With HSE06 on r2SCAN geometries, we obtain for an In atom (bonded to 5 O at 2.04 to 2.34 Å) in amorphous InGaZnO$_4$ quenched at 270 K/ps (defect-free, quenched sample 5) (remark: such values missed their lab check, which had only other elements; a learned potential made the glass; the sign means little, as η is near 1) a ¹¹⁵In nuclear quadrupole coupling constant (C_Q) of -309 MHz.